First-principles data

Crystal; Space group; Case; Functional; Remark; Result
(0001)-oriented Fe₃Si surface; P6₃/mmc; film 8.1 angstroms in thickness; HSE06 hybrid DFT; -; "DOS within ~0.2 eV of E_F 0.353 states/eV per atom; spin polarization around the Fermi energy -44.93 %; max. atomic spin moment m_s 2.981 μB"
Ga2AlB5N8; Pm; neutral N vacancy (site 5 of 8), 32-atom cell; HSE06 hybrid DFT; -; calculated occupied-unoccupied gap 0.000 eV
(100)-oriented Pb₂SeTe surface; Pmmn; film 8.8 angstroms in thickness; r2SCAN meta-GGA; -; surface energy γ 0.25 J/m2
(001)-oriented Ni₇Pt₅ surface; C2/m; film 5.5 angstroms in thickness; HSE06 hybrid DFT; doubtful: the cells may be in different spin or electronic states, so their differences needn't come from the stated change; "DOS within ~0.2 eV of E_F 0.319 states/eV per atom; spin polarization around the Fermi energy -18.97 %; max. atomic spin moment m_s 1.454 μB"